DFT results

## amorphous HfO2 with 6.7 OH per nm², surface O atom (bonded to H and Hf, and to Ta of the adsorbate; 0.2 Å above the adsorbate-free surface's top heavy atom) beside the adsorbed product of the step O-H* + Ta(NtBu)(NEt2)3 → O-Ta(NtBu)(NEt2)2* + HNEt2, coverage 0.84 per nm²
PBEsol ΔSCF on r2SCAN+rVV10 geometries results
remark: its lab check passed, but had no case like this; one small patch, and a learned potential made the glass; the product may have lower forms
O 1s core ionization energy (relative to the vacuum level of the surface with no adsorbate, calibrated using one experimental peak): 536.39 eV
binding energy offset of the oxygen 1s photoemission peak from the substrate's own peak: 1.88 eV